Computed values

According to DFT-PBE, HfCo4Al8 (#139) has a magnetization M of 0.00 μB/atom.

According to PBE+U, Li2CrF6 (#136) (under uniaxial strain of +1% in the [001] direction) has a magnetization M of 0.22 μB/atom.

According to DFT-PBE, Co3NiTi4 (Im-3m) has a magnetization M of 0.27 μB/atom.